When the band of the Ge-H stretch of GeH bonded to three Si (one mode per cell) at the reacting site before the step Cl* + H* → HCl(g) (at neighbouring atoms of two dimers in one row (Si-Cl and Ge-H)) on otherwise clean Si(001)-2×1 (2.4 nm² cell) is calculated with DFT-PBEsol (remark: not checked against measurements), the IR band intensity per simulation cell (electric field along the surface normal) is 13 km/mol.

We ran DFT-PBEsol on the band of the bend of NH bonded to three Al (2 modes per cell) at the reacting site after the step N2H4(g) → N2H3* + H* (at two bonded surface atoms (bare Al and bare N)) on clean AlN(10-10) (1.2 nm² supercell) (remark: not checked against measurements; the product may have lower forms) and found that its IR band intensity per simulation cell (electric field along the surface normal) is 8.1 km/mol.

We ran DFT-PBEsol on the band of the rock of CH3 bonded to N (the 2nd highest in wavenumber of 3 such; 2 modes per cell) at the reacting site before the step O-Hf(C5H5)(NMe2)2* → O-HfH(C5H5)(NMe2)* + MeN=CH2 (earlier: HfCp(NMe2)3 binds at O-H and loses NMe2 as HNMe2) on α-cristobalite SiO2(101) with 4.9 single silanols per nm² (1.6 nm² cell) (remark: not checked against measurements; rough, from few k-points) and found that its infrared intensity per cell, sum of the two in-plane polarizations is 170 km/mol.

When the band of the bend of OH bonded to two Hf and Mo (the higher in wavenumber of 2 such; one mode per cell) at the reacting site after the step Mo(CO)6 → Mo(CO)5* + CO on hydroxylated m-HfO2(-111) with 2.3 terminal and 2.3 bridging OH groups per nm² (1.3 nm² supercell) is calculated with r2SCAN+rVV10 (remark: not checked against measurements; the product may have lower forms), the IR band intensity per simulation cell (electric field along the surface normal) is 15 km/mol.